Ga5AlN2P4 (Cm) by HSE06 => calculated width of the largest electronic gap close to E_F 1.110 eV, calculated occupied-unoccupied gap 1.110 eV
MgLaNi2P2 (P-3m1, #164), Zn incorporated on the Mg sublattice (Zn_Mg), 1 in every 4 substituted by r²SCAN => cell parameter a 3.976 Å, cell parameter along the c axis 6.949 Å, average distance from the dopant site to its 12 nearest neighbors 2.620 Å, per-atom volume change ΔV/V_0 -0.923 %
lithium niobite (R3m, #160), Ta incorporated on the Nb sublattice (Ta_Nb), 1 in every 13 substituted by SOGGA => calculated width of the largest electronic gap close to E_F 1.660 eV, calculated occupied-unoccupied gap 1.660 eV
Mg3Y3CuZn2 (P-62m, #189) by r²SCAN+SOC => DOS near E_F (about ±0.2 eV) 0.767 states/eV per atom
Ti5Nb(010) slab (Amm2, #38), 9.8 Å thick by BEEF-vdW => workfunction 3.53 eV
W2P3 (C2/m, #12), neutral O at an interstitial site (O_i), W-rich limit, 30-atom supercell by HSE06 (remark: doubtful: it includes the strain energy of another functional's geometry) => defect formation energy 0.64 eV
LiAl3Cu12 (Im-3m, #229) by r²SCAN => ΔE_f -0.16 eV per atom
AuZn5 (P-62m, #189) by PET-OMat-S (machine-learned potential) => cell volume per atom 15.3 Å^3/atom
NbCrPt6 (P4/mmm, #123), neutral vacant Nb site (Va_Nb), 32-atom supercell, referenced to the pure elements by GGA-PBEsol => defect formation energy 2.99 eV
MgZn2N2(10-11) slab (P-3m1, #164), 5.1 Å thick by r²SCAN+D3(BJ) => surface energy 1.35 J/m2
Zr2TaFe, film, in (110) orientation,, ~9 Å thick, outermost Fe replaced by Ru by BLYP => DOS near E_F (about ±0.2 eV) 0.882 states/eV per atom
ilmenite cadmium metastannate (R-3, #148) by TASK => calculated width of the largest electronic gap close to E_F 2.745 eV, calculated occupied-unoccupied gap 2.745 eV [experimental value: band gap = 3.07 eV (ilmenite)]
Ca4Al3Si (Pmm2, #25), neutral H at an interstitial site (H_i), supercell of 32 atoms by LDA => DOS near E_F (about ±0.4 eV) 0.584 states/eV per atom
Ag8SbAsP (C2, #5) by HSE06 => DOS near E_F (about ±0.4 eV) 0.183 states/eV per atom
β-molybdenum disilicide (P6222, #180), Sb incorporated on the Mo sublattice (Sb_Mo), 1 in every 9 substituted by LDA => calculated occupied-unoccupied gap 0.000 eV
Sc2Pt2Ga, film, in (100) orientation,, thickness: approx. 8 Å, indexing: ordered cell, substitution: Sn for outermost Ga by GGA-PBEsol => workfunction 4.31 eV